Calculated properties

At the r²SCAN+rVV10 level, SiCl4 on clean Ru(10-10) (1.09 intact molecules per nm²) (remark: this method missed its lab check; at best metastable, as a reacted form is lower in r2SCAN+rVV10) shows an adsorption energy (negative if bound) of -3.04 eV.
At the r²SCAN+rVV10 level, HF adsorbed on Si-CH3-terminated a-SiO2 (4.1 Si-CH3 nm⁻²) (0.69 intact molecules per nm²) (remark: not checked against measurements; one small patch, and a learned potential made the glass) shows an adsorption energy (negative if bound) of -0.48 eV.
At the r²SCAN+rVV10 level, HCHO(ads) on surface-fluorinated monoclinic-phase HfO2(-111) with 18.3 F per 100 Å² (0.76 intact molecules per nm²) (remark: not checked against measurements; the surface is metastable, as it has a lower form; a bond of the surface opens) shows an adsorption energy (negative if bound) of -1.02 eV.
At the RPBE-D3//r²SCAN+rVV10 level, isobutene adsorbed on hydroxylated α-Al2O3(0001), with 15.3 bridging OH per nm² (0.73 intact molecules per nm²) (remark: not checked against measurements) shows an adsorption energy (negative if bound) of -0.55 eV.
According to rev-vdW-DF2//r²SCAN+rVV10, 1,3-dimethylimidazol-2-ylidene adsorbed on amorphous Si2N2O with 1.7 NH2, 3.4 OH and 3.4 NH per nm² (0.85 intact molecules per nm²) (remark: not checked against measurements; one small patch, and a learned potential made the glass; the surface is metastable, as it has a lower form) has an adsorption energy (negative if bound) of -1.03 eV.
According to r²SCAN+rVV10//rev-vdW-DF2, IrH(PF3)4(ads) on CO-precovered Ir(111) with a CO areal density of 5.6 × 10^14 cm⁻² (supercell area of 1.61 nm²) (remark: the same calculation in rev-vdW-DF2 missed its lab check on clean surfaces; an adsorbed state may be short-lived) has an adsorption energy E_ads (negative = bound) of -0.81 eV and an adsorption energy difference from the bare surface (positive if weaker) of 0.15 eV.
According to RPBE-D3//r²SCAN+rVV10, CHF3 adsorbed on bare rutile-phase TiO2(110) (0.87 intact molecules per nm²) (remark: not checked against measurements; depends on the slab's thickness) has an adsorption energy (negative if bound) of -0.34 eV.
At the ωB97M-V//r²SCAN+rVV10 level, H2S adsorbed on AlN(0001), with three F for every four top Al atoms (coverage 1.00 per nm², intact) (remark: not checked against measurements; the slab has an unscreened polarization field; a bond of the surface opens) shows an adsorption energy (negative if bound) of -1.63 eV.
According to RPBE-D3//r²SCAN+rVV10, Sn(NMe2)4 adsorbed on hydroxylated hexagonal La2O3(0001), with 10.0 OH per nm² (0.83 intact molecules per nm²) (remark: not checked against measurements; one of several forms of this termination; the surface is metastable, as it has a lower form; a bond of the surface opens) has an adsorption energy (negative if bound) of -1.12 eV.
According to rev-vdW-DF2, Cl* on clean Cu(110) (coverage of 0.93 nm⁻²) (remark: the same calculation in r2SCAN+rVV10 missed its lab check) has an adsorption energy (negative if bound) of -3.66 eV and an E_ads (vs. ½ Cl2) of -2.24 eV.
At the r²SCAN+rVV10//rev-vdW-DF2 level, adsorbed H2O on Mo(110) with preadsorbed Br at 6.2 atoms/nm² (supercell area of 1.12 nm²) (remark: the same calculation in rev-vdW-DF2 missed its lab check on clean surfaces) shows an adsorption energy E_ads (negative = bound) of -0.79 eV and an adsorption energy difference from the bare surface (positive if weaker) of 0.01 eV.
According to RPBE-D3//r²SCAN+rVV10, PH3 on GaN(0001) where each top Ga atom carries either OH (three in four) or H2O (one in four) (0.95 intact molecules per nm²) (remark: not checked against measurements; the slab has an unscreened polarization field; the surface is metastable, as it has a lower form) has an adsorption energy (negative if bound) of -0.25 eV.
At the RPBE-D3//r²SCAN+rVV10 level, atomic O adsorbed on fluorinated rutile GeO2(110), with 5.6 terminal F and 5.6 bridging F per nm² (coverage of 0.93 nm⁻²) (remark: not checked against measurements; depends on the slab's thickness) shows an adsorption energy (negative if bound) of -0.08 eV and an E_ads (vs. ½ O2) of 2.82 eV.
At the optB88-vdW//rev-vdW-DF2 level, Al(Me-amd)(C2H5)2* on mixed Al/Co-terminated CoAl(110) (Me-amd: N,N'-dimethylacetamidinate) (remark: the same calculation in rev-vdW-DF2 missed its lab check) shows an adsorption energy E_ads (negative = bound) of -1.93 eV and a formation energy w.r.t. Al(s) + CH4(g) + NH3(g) + H2(g) of 3.88 eV.
According to r²SCAN+rVV10, MeSH adsorbed on bare θ-TaN(0001), ending in Ta (1.12 intact molecules per nm²) (remark: this method missed its lab check; the surface is metastable, as it has a lower form; at best metastable, as a reacted form is lower in r2SCAN+rVV10) has an adsorption energy (negative if bound) of -2.32 eV.
At the r²SCAN+rVV10 level, SiMe3F adsorbed on bare Ge(100), with buckled dimers (p(2×2)) (coverage 0.78 per nm², intact) (remark: this method missed its lab check) shows an adsorption energy (negative if bound) of -0.57 eV.
At the rev-vdW-DF2//r²SCAN+rVV10 level, Mo(NMe2)4 adsorbed on Si(100)-(2×1), with one Cl on each dimer atom (0.85 intact molecules per nm²) (remark: not checked against measurements; its spin isn't that in which it was relaxed; the gap nearly closes, so it's sensitive to the cell and method) shows an adsorption energy (negative if bound) of -1.02 eV.
At the RPA@PBEsol//r²SCAN+rVV10 level, AlCl3 adsorbed on bare bixbyite-structured In2O3(111) (0.56 intact molecules per nm²) (remark: not checked against measurements; counts from the monomer, though the vapour can be largely dimers) shows an adsorption energy (negative if bound) of -3.04 eV.
According to r²SCAN+rVV10//rev-vdW-DF2, SiF4(ads) on Ti5Si3(0001) with Si/Ti termination (remark: the same calculation in rev-vdW-DF2 missed its lab check; run without spin, with rev-vdW-DF2's change with spin added; the program warned about an electronic state) has an adsorption energy E_ads (negative = bound) of -1.63 eV and a formation energy taking HF(g), SiH4(g) and H2(g) as reference states of -7.17 eV.
According to rev-vdW-DF2, AlI(ads) on Al3Sc(111) with Al/Sc termination (remark: this method missed its lab check) has an adsorption energy E_ads (negative = bound) of -2.12 eV and a formation energy relative to Al(s), HI(g) and H2(g) of -1.63 eV.
At the ωB97M-V//r²SCAN+rVV10 level, Pt(MeCp)Me3 adsorbed on fluorinated wurtzite ZnO(10-10), with 11.9 F per nm² (0.75 intact molecules per nm²) (remark: not checked against measurements; the surface is metastable, as it has a lower form; a bond of the surface opens) shows an adsorption energy (negative if bound) of -0.97 eV.
According to optB88-vdW//rev-vdW-DF2, CH3CCC(CH3)O adsorbed on Al/Rh-terminated RhAl(110) (remark: the same calculation in rev-vdW-DF2 missed its lab check) has an adsorption energy E_ads (negative = bound) of -2.76 eV and a formation energy taking CH4(g), H2O(g) and H2(g) as reference states of 4.57 eV.
According to RPBE-D3//r²SCAN+rVV10, PH3 adsorbed on bare monoclinic ZrO2(-111) (coverage 0.75 per nm², intact) (remark: not checked against measurements) has an adsorption energy (negative if bound) of -0.59 eV.
According to rev-vdW-DF2, Al(CH3)ClF* on Al-terminated RuAl(100) (remark: this method missed its lab check) has an adsorption energy E_ads (negative = bound) of -2.32 eV and an energy of formation from Al(s), CH4(g), HCl(g), HF(g) and H2(g) of -4.11 eV.